Computed values

Q: What does r2SCAN meta-GGA give for Ni3BaSe4 (space group C2/m)?
A: The calculated smallest direct gap is 0.54 eV.

Q: What does r2SCAN+rVV10 give for BiGeS4 (space group P-1)?
A: The ρ is 4.29 g cm⁻³, the E_hull (compound itself excluded from the hull) is 106 meV/atom and the atomisation energy per atom is 3.43 eV atom⁻¹.

Q: What does r2SCAN meta-GGA give for ScAlO3 (space group R3c)?
A: The magnetization M is 0.00 μ_B/atom.

Task: estimate the r2SCAN meta-GGA result for the (016) NiCrSm2Si4 surface (space group Pmmn).
Answer: electron work function 4.01 eV